Computed values

Co(CO)3(NO) on Al/Co-terminated CoAl(110); detailed balance with unit sticking on optB88-vdW//rev-vdW-DF2 (remark: the same calculation in rev-vdW-DF2 missed its lab check on binding energies; some starts fell apart, so it may be short-lived); log₁₀ of the desorption rate coefficient in s⁻¹ at 200 °C: -11.9; log₁₀ of the desorption rate coefficient in s⁻¹ at 300 °C: -6.6; log₁₀ of the desorption rate coefficient in s⁻¹ at 400 °C: -3.0
Cu(dmap)2 adsorbed on Cu(111), dmap: 1-dimethylamino-2-propoxide; detailed balance with unit sticking on optB88-vdW//rev-vdW-DF2 (remark: the same calculation in rev-vdW-DF2 missed its lab check on binding energies); log₁₀ of the desorption rate coefficient in s⁻¹ at 200 °C: -8.2; log₁₀ of the desorption rate coefficient in s⁻¹ at 300 °C: -3.6; log₁₀ of the desorption rate coefficient in s⁻¹ at 400 °C: -0.4